Computed values

compound & space group & functional & result \\
\hline
MnPd$_2$Ni & Pmm2, orthorhombic & optB88-vdW & magnetic moment 1.1 μB/atom \\
In2GaAlS6 & P-6m2 & HSE06 & computed band gap 1.1 eV \\
CoIr$_2$Si$_6$ & P-3m1, trigonal & MACE-MPA-0 (machine-learned potential) & bulk modulus 176 GPa \\
PtIr$_3$GeSi$_3$ & Pm, monoclinic & MACE-MPA-0 (machine-learned potential) & bulk modulus 202 GPa \\